Within DFT (r2SCAN), Ir3 La6 Pt1 [P21/m] is found to have a principal component of the electric field gradient at the platinum site of -13.4 ×10²¹ V/m² and a η_Q(Pt) of 0.05. MoMnPt2 [P4/mmm] was studied in DFT (r2SCAN), where its principal component of the electric field gradient at the molybdenum site equals -0.33 ×10²¹ V/m², its abs(C_Q) for Mo equals 0.174 MHz and its highest ν_NQR(Mo) equals 0.052 MHz. Within DFT (r2SCAN), Bi1 Mg2 Pt1 [P4/mmm] is found to have a principal component of the electric field gradient at the platinum site of 9.73 ×10²¹ V/m² and a η_Q(Pt) of 0.00. Ba3InIr2O9 [P63/mmc] was studied in DFT (r2SCAN), where its principal component of the electric field gradient at the iridium site equals 32.2 ×10²¹ V/m² and its η_Q(Ir) equals 0.00. Al4 Ir1 Np1 Si2 [P4/mmm] was studied in DFT (r2SCAN), where its principal component of the electric field gradient at the iridium site equals 11.3 ×10²¹ V/m², its η_Q(Ir) equals 0.23, its abs(C_Q) for Ir equals 223 MHz and its highest ν_NQR(Ir) equals 113 MHz. Within DFT (r2SCAN), Au1 Cu2 In1 [Pmmn] is found to have a principal component of the electric field gradient at the gold site of 1.88 ×10²¹ V/m² and a η_Q(Au) of 0.54. Within r2SCAN+rVV10, Br5 Cl1 Os1 Rb2 [I4mm] is found to have a principal component of the electric field gradient at the osmium site of 31.0 ×10²¹ V/m² and a η_Q(Os) of 0.00. Au2 Sn1 Y2 [P4/mbm] was studied in DFT (r2SCAN), where its principal component of the electric field gradient at the gold site equals -13.0 ×10²¹ V/m², its η_Q(Au) equals 0.45, its abs(C_Q) for Au equals 172 MHz and its highest ν_NQR(Au) equals 89.0 MHz. Within DFT (r2SCAN), Cu2 Fe1 S8 Sn3 [R-3m] is found to have a principal component of the electric field gradient at the copper site of 0.43 ×10²¹ V/m², a η_Q(Cu) of 0.80, an abs(C_Q) for Cu of 2.31 MHz, a highest ν_NQR(Cu) of 1.27 MHz, a principal component of the electric field gradient at the iron site of 16.1 ×10²¹ V/m² and a η_Q(Fe) of 0.15. Within DFT (r2SCAN), Ag2 Au1 La6 [P-3m1] is found to have a principal component of the electric field gradient at the gold site of 12.8 ×10²¹ V/m², a η_Q(Au) of 0.00, an abs(C_Q) for Au of 169 MHz and a highest ν_NQR(Au) of 84.6 MHz. Within DFT (r2SCAN), YIrGe [Pnma] is found to have a principal component of the electric field gradient at the iridium site of 13.6 ×10²¹ V/m², a η_Q(Ir) of 0.88, an abs(C_Q) for Ir of 269 MHz and a highest ν_NQR(Ir) of 151 MHz. Within DFT (r2SCAN), Ir2 Sn3 Ti3 [P-62m] is found to have a principal component of the electric field gradient at the iridium site of 0.19 ×10²¹ V/m² and a η_Q(Ir) of 0.52.